{"compound": "NdPdAg4As2", "space_group": "P21/m", "system": "no spin", "method": "r²SCAN", "density ρ [g/cm^3]": 9.00, "electronic density of states at the Fermi level N(EF) [per eV per atom]": 0.36}
{"compound": "HoScS3", "space_group": "R32", "method": "GGA-PBEsol", "density ρ [g/cm^3]": 4.54}
{"compound": "Zr8FeIr3", "space_group": "C222", "method": "r²SCAN", "density ρ [g/cm^3]": 9.38, "energy relative to the most stable decomposition products [meV per atom]": 52, "E_coh [eV atom⁻¹]": 6.51, "electronic density of states at the Fermi level N(EF) [per eV per atom]": 0.79}
{"compound": "CsAgHgO2", "space_group": "C2/c", "system": "no spin", "method": "r2SCAN+rVV10", "density ρ [g/cm^3]": 7.02, "E_coh [eV atom⁻¹]": 2.85}
{"compound": "C4N4Se", "space_group": "P21/m", "method": "r2SCAN+D4", "density ρ [g/cm^3]": 1.85, "energy relative to the most stable decomposition products [meV per atom]": 555}
{"compound": "Tl3V2Br9", "space_group": "P63/mmc", "method": "r2SCAN+U+rVV10", "density ρ [g/cm^3]": 5.76, "energy relative to the most stable decomposition products [meV per atom]": -10}
{"compound": "CuBr", "space_group": "I4/m", "method": "r2SCAN+D4", "density ρ [g/cm^3]": 5.88, "energy relative to the most stable decomposition products [meV per atom]": 138, "experiment": "CuBr (sphalerite, F-43m): density = 5.06 g/cm³"}
{"compound": "Eu(OH)Br", "space_group": "R3m", "method": "r2SCAN+rVV10", "density ρ [g/cm^3]": 5.40, "energy relative to the most stable decomposition products [meV per atom]": 2, "E_coh [eV atom⁻¹]": 4.43}
{"compound": "Ca3Co2O6", "space_group": "C2/c", "method": "r2SCAN+U", "density ρ [g/cm^3]": 4.52, "energy relative to the most stable decomposition products [meV per atom]": 30}
{"compound": "W4B2C3", "space_group": "R-3m", "method": "r²SCAN", "density ρ [g/cm^3]": 14.65, "energy relative to the most stable decomposition products [meV per atom]": 50, "E_coh [eV atom⁻¹]": 7.65, "electronic density of states at the Fermi level N(EF) [per eV per atom]": 0.16}
{"compound": "TlIrOCl4", "space_group": "C2/m", "method": "vdW-DF3-opt2", "density ρ [g/cm^3]": 6.03, "energy relative to the most stable decomposition products [meV per atom]": 14, "electronic density of states at the Fermi level N(EF) [per eV per atom]": 0.44}
{"compound": "Ag3CrO4Cl", "space_group": "P4/nmm", "method": "r2SCAN+rVV10", "density ρ [g/cm^3]": 5.65, "energy relative to the most stable decomposition products [meV per atom]": 8, "E_coh [eV atom⁻¹]": 3.95}
{"compound": "LaCu3Rh4O12", "space_group": "Im-3", "method": "r²SCAN", "density ρ [g/cm^3]": 7.50, "E_coh [eV atom⁻¹]": 4.84}
{"compound": "SrGeO2Se", "space_group": "Cm", "method": "r2SCAN+rVV10", "density ρ [g/cm^3]": 4.17, "E_coh [eV atom⁻¹]": 4.91}
{"compound": "TiTaGaC", "space_group": "P63mc", "method": "GGA-PBE", "density ρ [g/cm^3]": 9.19, "E_coh [eV atom⁻¹]": 6.67, "electronic density of states at the Fermi level N(EF) [per eV per atom]": 0.30}
{"compound": "Li2ThN2", "space_group": "P-3m1", "method": "r²SCAN", "density ρ [g/cm^3]": 6.99, "energy relative to the most stable decomposition products [meV per atom]": -117, "E_coh [eV atom⁻¹]": 4.94, "experiment": "Li2ThN2 (P-3): density = 6.95 g/cm³ (X-ray density)"}